First-principles data

When IrCoMoGe [F-43m] is calculated with GGA-PBEsol, the enthalpy of formation is -0.06 eV/atom.
We ran revTPSS on ZnNi₂Si₂ [C2/m] (remark: doubtful: it includes the strain energy of another functional's geometry) and found that its enthalpy of formation is -0.28 eV/atom.
We ran MS-PBEl on Fe₃RuTi₄ [I4/mmm] (I4/mmm ordering, 42% unlike pairs) (remark: doubtful: it includes the strain energy of another functional's geometry) and found that its enthalpy of formation is -0.54 eV/atom.
We ran HSE on ZnPbSrSb₂ [Cmc2₁] (remark: doubtful: it includes the strain energy of another functional's geometry) and found that its enthalpy of formation is -0.49 eV/atom.
When TaSi5CGe5 [P3m1] is calculated with GGA-PBEsol, the enthalpy of formation is 0.40 eV/atom.
We ran r²SCAN on Ti₂LaB₂ [I4/mmm] and found that its enthalpy of formation is -0.20 eV/atom.
When ordered Sn₀.₁₂₅Ge₀.₇₅Si₀.₁₂₅ [Amm2] is calculated with PET-OMAD-S (machine-learned potential), the enthalpy of formation is 0.04 eV/atom.
When BiYLa₂O₄Te₂ [Amm2] is calculated with MS-PBEl, the enthalpy of formation is -2.45 eV/atom.
When SnSeS [P4/mbm] is calculated with mBEEF, the enthalpy of formation is -0.09 eV/atom.
When Pb2BeSSe2 [I4mm] is calculated with PET-OMAD-S (machine-learned potential), the enthalpy of formation is -0.38 eV/atom.
We ran MACE-MPA-0 (machine-learned potential) on Al₇Ag [Fm-3m] and found that its enthalpy of formation is 0.02 eV/atom.
We ran HSE on Ti6IrGa2 [P-62m] and found that its enthalpy of formation is -0.51 eV/atom.
When ZnSbSe₂I [C2/m] is calculated with HSE, the enthalpy of formation is -0.47 eV/atom.
We ran BEEF-vdW on CdCs₂ClI₃ [Immm] and found that its enthalpy of formation is -1.47 eV/atom.
When ordered Mg₀.₂₅Cd₀.₂₅Hg₀.₅Se [P3m1] (P3m1 ordering, 10% unlike pairs) is calculated with SCAN+rVV10 (remark: doubtful: it includes the strain energy of another functional's geometry), the enthalpy of formation is -0.60 eV/atom.
We ran GGA-PBEsol on Zn₄Cd₂S₅Se [P3m1] and found that its enthalpy of formation is -0.69 eV/atom.